Calculated properties

1. Rh2Pt5 [C2/m], (001) surface, 12.2 Å film: PET-MAD-S 1.6 (machine-learned potential) surface energy 2.2 J/m²